Computed values

Task: estimate the r²SCAN result for Pd5Au6Zn (Immm).
Answer: palladium 4d occupation number per atom 9.5, mean energy of the filled palladium 4d states measured from the Fermi level -2.17 eV, gold 5d occupation number per atom 9.7, mean energy of the filled gold 5d states measured from the Fermi level -4.23 eV, zinc 3d occupation number per atom 10 and mean energy of the filled zinc 3d states measured from the Fermi level -7.39 eV

Q: What does r²SCAN give for tetragonal LuNbOs$_{2}$ (P4/mmm)?
A: The osmium 5d occupation number per atom is 7.0 and the mean energy of the filled osmium 5d states measured from the Fermi level is -3.04 eV.